monoclinic Co2Pt2Cu3 (C2/m) by EAM (force field) -> lowest optical phonon at the zone centre (negative if imaginary) 70.47 cm⁻¹
rhombohedral Pt3Cu2 (R-3m) by PET-OMAD-S (machine-learned potential) -> lowest optical phonon at the zone centre (negative if imaginary) 40.14 cm⁻¹